First-principles data

## clean NiSi(010) (Pnma setting, b the shortest axis), surface Ni atom (bonded to 4 Si, and to Cl of the adsorbate; 0.2 Å above the adsorbate-free surface's top heavy atom) beside intact adsorbed InCl3, surface coverage 0.89 nm⁻²
r2SCAN ΔSCF on r2SCAN+rVV10 geometries results
remark: its lab check passed, but had no case like this; the thin slab distorts; the surface is metastable, as it has a lower form; partly dissociated, with a bond stretched by over 18%; at best metastable, as a reacted form is lower
core-level Ni 2p3/2 binding-energy shift (relative to the substrate's own line): -0.83 eV
initial-state part of the Ni 2p3/2 shift (relative to the substrate's own line): -0.79 eV
final-state (screening) part of the Ni 2p3/2 shift (relative to the substrate's own line): -0.04 eV